[DFT (r2SCAN)] Zr2BeSi2As2 (space group P-4m2), spin-orbit: if heavy: electrical resistivity of a square nanowire 8 nm wide at room temperature (r2SCAN, with any SOC correction) = 65.1 uOhm cm
[DFT (r2SCAN)] rhombohedral Rh3 Y4 (space group #166), spin-orbit: if heavy: electrical resistivity of a square nanowire 8 nm wide at room temperature (r2SCAN, with any SOC correction) = 47.6 uOhm cm
[DFT (r2SCAN)] tetragonal Cu6 Si2 Y1 (space group #123), spin-orbit: if heavy: electrical resistivity of a square nanowire 8 nm wide at room temperature (r2SCAN, with any SOC correction) = 20.2 uOhm cm
[DFT (r2SCAN)] Na2Mg2N (space group R-3m), spin-orbit: if heavy: electrical resistivity of a square nanowire 8 nm wide at room temperature (r2SCAN, with any SOC correction) = 18.8 uOhm cm
[DFT (r2SCAN)] trigonal In4 Nb1 S2 (space group #164), spin-orbit: if heavy: electrical resistivity of a square nanowire 8 nm wide at room temperature (r2SCAN, with any SOC correction) = 37.6 uOhm cm
[DFT (r2SCAN)] hexagonal C3 Ca1 Ga1 (space group #191), spin-orbit: if heavy: electrical resistivity of a square nanowire 8 nm wide at room temperature (r2SCAN, with any SOC correction) = 22.7 uOhm cm
[DFT (r2SCAN)] orthorhombic Ag4 Ba1 Cd1 (space group #65), spin-orbit: if heavy: electrical resistivity of a square nanowire 8 nm wide at room temperature (r2SCAN, with any SOC correction) = 15.4 uOhm cm
[DFT (r2SCAN)] rhombohedral B4 O1 Sc2 Ti1 (space group #166), spin-orbit: if heavy: electrical resistivity of a square nanowire 8 nm wide at room temperature (r2SCAN, with any SOC correction) = 36.2 uOhm cm
[DFT (r2SCAN)] rhombohedral Ca2 Pd3 Zn1 (space group #166), spin-orbit: if heavy: electrical resistivity of a square nanowire 8 nm wide at room temperature (r2SCAN, with any SOC correction) = 23.9 uOhm cm
[DFT (r2SCAN)] rhombohedral Ga5 O10 Sc2 (space group #166), spin-orbit: if heavy: electrical resistivity of a square nanowire 8 nm wide at room temperature (r2SCAN, with any SOC correction) = 63.8 uOhm cm
[DFT (r2SCAN)] L12 ScGa3 (space group Pm-3m), spin-orbit: if heavy: electrical resistivity of a square nanowire 8 nm wide at room temperature (r2SCAN, with any SOC correction) = 25.3 uOhm cm
[DFT (r2SCAN)] Co2P (space group Fm-3m), spin-orbit: if heavy: electrical resistivity of a square nanowire 8 nm wide at room temperature (r2SCAN, with any SOC correction) = 14.1 uOhm cm